Simulation summary

Calculations on an O atom (bonded to 2 In and 2 Zn; 3.57 Å from the defect) at an O vacancy (charge 0; the missing O was bonded to 1 In, 1 Ga and 1 Zn; nearest metals Zn at 1.7 Å, In at 1.7 Å, Ga at 2.8 Å, In at 3.1 Å and Ga at 3.3 Å) in InGaZnO4 in a low-density amorphous state at 5.24 g/cm³ with r2SCAN (remark: not checked against measurements; a learned potential made the glass; with the core hole its sign may differ) yield an initial-state O 1s binding-energy shift (relative to its element's mean in the defect-free film) of 0.19 eV and an initial-state O 1s binding-energy shift (relative to the same atom without the defect) of -0.30 eV.